Crystal & Symmetry & Case & Theory & Remark & Defect formation enthalpy ΔH$_{f}$ [eV] \\
\hline
TiNbAlN & P-6m2 & neutral Nb-on-Al antisite (next to 6 Al and 6 Ti), 32-atom cell, from the pure elements & DFT (PBEsol) & - & 1.13 \\
Mg2ScCu9 & C2/m & neutral Cu vacancy (site 3 of 3), 36-atom cell, from the pure elements & rMS-RPBEl & doubtful: it includes the strain energy of another functional's geometry & 1.09 \\